DFT results

Compound & Theory & Remark & Al-F distance in the transition state (breaking bond) [Å] & Magnitude of the transition state's imaginary frequency (rigid slab) [cm-1] & Net Bader charge on the adsorbate in the transition state [e] & Zero-point correction to the forward barrier [eV] \\
\hline
the reaction AlFI3* → AlI3* + F* on Al-terminated D023-ZrAl3(110) & rev-vdW-DF2 & DFT didn't follow the whole path & 1.68 & 81 & -0.97 & -0.02 \\